Simulation summary

compound  space group  case  measured  theory  result
fcc La  Fm-3m  -  density 6.19 g/cm³ (ccp, 298 K), a = 5.303 Å (β (ccp))  DFT-PBEsol  density 6.845 g/cm³; mean distance to the nearest neighbour 3.625 Å; lattice constant a 5.127 Å; mean distance from the La site to its 12 nearest neighbours 3.625 Å
HfSiO4  Pmc21  -  HfSiO4 (hafnon, I41/amd): density 6.97 g/cm³ (calculated from X-ray cell, synthetic)  DFT-PBE  density 4.351 g/cm³; mean distance to the nearest neighbour 1.754 Å; lattice constant a 5.952 Å; lattice constant b 8.282 Å; lattice constant c 4.190 Å; mean distance from the Hf site to its 4 nearest neighbours 2.020 Å
Hf₃Si₅C₄Ge₄  Pm  -  -  DFT-PBEsol  density 7.177 g/cm³; mean distance to the nearest neighbour 2.108 Å; lattice constant a 5.166 Å; lattice constant b 3.138 Å; lattice constant c 14.55 Å; β of the conventional cell 95.89 °
RuPd₂NiSi₈  Cm  -  -  DFT-PBE  density 5.437 g/cm³; mean distance to the nearest neighbour 2.407 Å; lattice constant a 13.27 Å; lattice constant b 3.962 Å; lattice constant c 7.023 Å; β of the conventional cell 98.94 °
Sc₂InAlO₆  P6̄m2  -  -  DFT (r2SCAN)  density 4.654 g/cm³; mean distance to the nearest neighbour 1.998 Å; lattice constant a 3.387 Å; lattice constant c 11.77 Å; mean distance from the In site to its 5 nearest neighbours 2.046 Å
InVSe₄  P2₁/c  magnetic moments reversed on every other (001) plane  -  DFT-PBEsol  density 6.363 g/cm³; mean distance to the nearest neighbour 2.495 Å
GeTi₂O₆  C222  -  -  DFT (r2SCAN)  density 2.592 g/cm³; mean distance to the nearest neighbour 1.770 Å; lattice constant a 5.667 Å; lattice constant b 9.682 Å; lattice constant c 6.174 Å; mean distance from the Ti site to its 4 nearest neighbours 1.808 Å
In₃GaSb₄  P4̄3m  -  -  DFT-PBEsol  density 5.671 g/cm³; mean distance to the nearest neighbour 2.729 Å; lattice constant a 6.414 Å; mean distance from the Sb site to its 4 nearest neighbours 2.779 Å
3C-silicon carbide  -  (110) biaxial strain, ε = +1.5%  unstrained SiC (cubic, F-43m): density 3.2 g/cm³ (298 K)  DFT-PBE  density 3.090 g/cm³; mean distance to the nearest neighbour 1.905 Å; shortest distance from C to its first shell of neighbours 1.905 Å; longest distance from C to its first shell of neighbours 1.921 Å; strain normal to the (110) plane -0.385 %
Ba2PdH6  Cmce  -  -  DFT-PBEsol  density 5.166 g/cm³; mean distance to the nearest neighbour 2.084 Å; lattice constant a 14.61 Å; lattice constant b 5.836 Å; lattice constant c 5.837 Å; mean distance from the Pd site to its 4 nearest neighbours 1.676 Å
B20 PtGa  -  -  a = 4.9 Å (FeSi type (B20))  DFT (r2SCAN)  density 14.75 g/cm³; mean distance to the nearest neighbour 2.602 Å; lattice constant a 4.922 Å; mean distance from the Ga site to its 7 nearest neighbours 2.635 Å
Ga₇N₂P₃As₂  Cm  -  -  DFT-PBEsol  density 5.045 g/cm³; mean distance to the nearest neighbour 2.190 Å; lattice constant a 12.22 Å; lattice constant b 3.716 Å; lattice constant c 11.04 Å; β of the conventional cell 94.99 °
CdSiO3  Cm  -  CdSiO3 (orthorhombic): density 4.93 g/cm³ (298 K)  DFT (r2SCAN)  density 5.253 g/cm³; mean distance to the nearest neighbour 1.798 Å; lattice constant a 13.33 Å; lattice constant b 2.786 Å; lattice constant c 6.722 Å; β of the conventional cell 107.2 °
tin nitride (Sn₃N₄)  I4̄3d  -  Sn3N4 (γ, spinel, Fd-3m): density 7.42 g/cm³  DFT-PBE  density 6.438 g/cm³; mean distance to the nearest neighbour 2.070 Å; lattice constant a 7.520 Å; mean distance from the Sn site to its 4 nearest neighbours 2.070 Å
Ag₂In₃  P3̄m1  -  -  DFT-PBE  density 7.756 g/cm³; mean distance to the nearest neighbour 2.919 Å; lattice constant a 4.797 Å; lattice constant c 6.019 Å; mean distance from the In site to its first shell of neighbours 3.154 Å
LuAl3N4  P3m1  -  -  DFT-PBEsol  density 5.469 g/cm³; mean distance to the nearest neighbour 1.924 Å; lattice constant a 3.232 Å; lattice constant c 10.47 Å; mean distance from the Lu site to its 4 nearest neighbours 2.120 Å
cubic SnTiO₃  -  -  -  DFT-PBEsol  density 5.989 g/cm³; mean distance to the nearest neighbour 2.114 Å; lattice constant a 3.904 Å; mean distance from the Sn site to its 12 nearest neighbours 2.760 Å
CdSnZn₂O₄  C2/m  -  -  DFT-PBE  density 6.744 g/cm³; mean distance to the nearest neighbour 2.190 Å; lattice constant a 10.95 Å; lattice constant b 3.156 Å; lattice constant c 6.117 Å; β of the conventional cell 97.18 °
cubic zirconia  -  -  density 5.9 g/cm³ (cubic, stabilised with CaO), a = 5.07 Å (fluorite)  DFT (r2SCAN)  density 6.199 g/cm³; mean distance to the nearest neighbour 2.205 Å; lattice constant a 5.092 Å; mean distance from the Zr site to its 8 nearest neighbours 2.205 Å
WRe3S4Te4  R3m  -  -  DFT (r2SCAN)  density 8.742 g/cm³; mean distance to the nearest neighbour 2.495 Å; lattice constant a 7.155 Å; lattice constant c 17.75 Å; mean distance from the W site to its 3 nearest neighbours 2.338 Å
KScHf2O6  Amm2  -  -  DFT-PBE  density 6.370 g/cm³; mean distance to the nearest neighbour 2.095 Å; lattice constant a 8.200 Å; lattice constant b 5.704 Å; lattice constant c 5.986 Å; mean distance from the Sc site to its 11 nearest neighbours 2.716 Å
Ta₆FeNi  Pm3̄  -  -  DFT-PBE  density 15.13 g/cm³; mean distance to the nearest neighbour 2.607 Å; lattice constant a 5.088 Å; mean distance from the Ta site to its 14 nearest neighbours 2.957 Å
Cd₄SeTe₃  I4̄2m  -  -  DFT (r2SCAN)  density 5.635 g/cm³; mean distance to the nearest neighbour 2.738 Å; lattice constant a 6.455 Å; lattice constant c 12.89 Å; mean distance from the Cd site to its 4 nearest neighbours 2.795 Å
MgAg₂In  Fm3̄m  -  -  DFT-PBEsol  density 8.046 g/cm³; mean distance to the nearest neighbour 2.876 Å; lattice constant a 6.641 Å; mean distance from the Mg site to its 8 nearest neighbours 2.876 Å